Computed values

1. ordered Mg0.25Zn0.75Se in P-43m, cubic, interstitial As atom, an ordered alloy: DFT-r2SCAN d_NN(As–Zn) at q = +1 2.32 angstrom, d_NN(As–Se) at q = 0 2.30 angstrom, d_NN(As–Zn) at q = -1 2.34 angstrom